{"formula": "(011)-oriented CsK4BaMg8Ga8(NO)F48·2H2O surface", "sg": "P1", "xc": "DFT (r2SCAN)", "surface energy per unit area [J/m²]": 0.63}
{"formula": "YMo2N5", "sg": "Pmmn", "xc": "DFT (r2SCAN)", "net magnetization [Bohr magnetons per atom]": 0.00}
{"formula": "KBa3CrTiRu2O12", "sg": "Cmme", "xc": "DFT (r2SCAN)", "V/N [A^3/atom]": 12.4}
{"formula": "Sn2VO3", "sg": "P-1", "xc": "r2SCAN+U+rVV10", "V/N [A^3/atom]": 16.1}
{"formula": "PtGaAlO5", "sg": "Cc", "xc": "DFT (r2SCAN)", "V/N [A^3/atom]": 10.0}
{"formula": "MnGeO2(BO3)", "sg": "P21/c", "xc": "r2SCAN+U", "ΔE_f [eV/atom]": -2.13}
{"formula": "CuPt2ScO6", "sg": "P-1", "xc": "DFT (r2SCAN)", "V/N [A^3/atom]": 11.2}
{"formula": "ScInN", "sg": "P42/m", "xc": "DFT (r2SCAN)", "V/N [A^3/atom]": 17.9}
{"formula": "Rh3CuAl4", "sg": "P4/mmm", "xc": "derived from r2SCAN and from the RPA on formation and cohesion (on r2SCAN's orbitals)", "absolute difference between the RPA and DFT formation energies [eV/atom]": 0.06}
{"formula": "LaNbF7", "sg": "P21/c", "xc": "r2SCAN+rVV10", "ΔE_f [eV/atom]": -3.81}
{"formula": "CrVSiO5", "sg": "C2/c", "xc": "hybrid DFT (HSE06)", "remark": "the magnetic order is undecided", "net magnetization [Bohr magnetons per atom]": 0.00}
{"formula": "NiCoMoS4", "sg": "P-4m2", "xc": "r2SCAN+rVV10", "maximum on-site magnetic moment [Bohr magnetons]": 0.86, "μ_0M [T]": 0.00, "modulus of the electron spin polarization P(E_F) [%]": 18}
{"formula": "Sr3Mo2O7", "sg": "C2/c", "xc": "r2SCAN+U", "computed direct gap E_g^dir [eV]": 1.30}
{"formula": "CuMnTeO4F2", "sg": "Pna21", "xc": "r2SCAN+U", "remark": "not an altermagnet", "spin polarisation of the current along its most favourable direction [%]": 0.00, "largest altermagnetic splitting between spin-up and spin-down bands [eV]": 0.00, "average altermagnetic (AM) splitting of opposite-spin bands [eV]": 0.000}
{"formula": "Li9La2As5", "sg": "P63mc", "xc": "hybrid DFT (HSE06)", "computed bandgap [eV]": 1.54}
{"formula": "Ti2MnN", "sg": "P63/mmc", "xc": "DFT (r2SCAN)", "crystallographic density D_x [g/cc]": 5.22, "decomposition energy ΔE_d (compound minus competing phases) [meV/atom]": 58, "atomization energy per atom [eV/atom]": 5.38, "density of states at the Fermi level [per eV per atom]": 0.45}
{"formula": "ScB (scandium monoboride)", "sg": "R-3m", "xc": "DFT-PBEsol", "crystallographic density D_x [g/cc]": 3.44, "density of states at the Fermi level [per eV per atom]": 0.73}
{"formula": "K2CoO3", "sg": "Cmcm", "xc": "DFT (r2SCAN)", "V/N [A^3/atom]": 17.9}
{"formula": "ScMo3Mn2Ru6Ga4", "sg": "R-3m", "xc": "DFT (r2SCAN)", "net magnetization [Bohr magnetons per atom]": 0.00}
{"formula": "Mg4InPSe4", "sg": "P3m1", "xc": "r2SCAN+rVV10", "computed direct gap E_g^dir [eV]": 1.91}
{"formula": "Si3O4N2H2", "sg": "I-42m", "xc": "the RPA on the volume (on r2SCAN's orbitals)", "RPA atomic volume [A^3/atom]": 14.90}
{"formula": "ScW4B", "sg": "Pmmn", "xc": "DFT (r2SCAN)", "crystallographic density D_x [g/cc]": 14.39, "decomposition energy ΔE_d (compound minus competing phases) [meV/atom]": 45, "atomization energy per atom [eV/atom]": 7.20, "density of states at the Fermi level [per eV per atom]": 0.40}
{"formula": "TeSO", "sg": "Pbca", "xc": "r2SCAN+rVV10", "ΔE_f [eV/atom]": -0.46}
{"formula": "Cs3Bi2Cu3S6", "sg": "C2/m", "xc": "r2SCANh", "computed bandgap [eV]": 1.59}
{"formula": "Ca2Cu5CoO8", "sg": "P-4m2", "xc": "r2SCAN+U", "maximum on-site magnetic moment [Bohr magnetons]": 2.45, "μ_0M [T]": 0.00, "energetic preference for ferromagnetism over the lowest-lying alternative ordering [meV per magnetic atom]": -76}
{"formula": "Zr2Ir3Pt3", "sg": "Pmmm", "xc": "DFT (r2SCAN)", "crystallographic density D_x [g/cc]": 17.66, "decomposition energy ΔE_d (compound minus competing phases) [meV/atom]": 14, "atomization energy per atom [eV/atom]": 7.17, "density of states at the Fermi level [per eV per atom]": 0.45}
{"formula": "Zr3Co", "sg": "Cmcm", "xc": "DFT-PBEsol", "ΔE_f [eV/atom]": -0.23}
{"formula": "(001)-oriented Mn4IrGa surface", "sg": "P21/m", "xc": "DFT (r2SCAN)", "electron work function [eV]": 4.32}
{"formula": "Sc2Ge5", "sg": "Cmmm", "xc": "DFT (r2SCAN)", "ΔE_f [eV/atom]": -0.31}
{"formula": "FePO4", "sg": "I-4", "xc": "r2SCAN+U", "net magnetization [Bohr magnetons per atom]": 0.00}
{"formula": "Sr3VO5", "sg": "Pnma", "xc": "r2SCAN+U", "V/N [A^3/atom]": 15.4}
{"formula": "Li2CuO2 (lithium cuprate)", "sg": "Immm", "xc": "r2SCAN+U+rVV10", "computed bandgap [eV]": 1.88}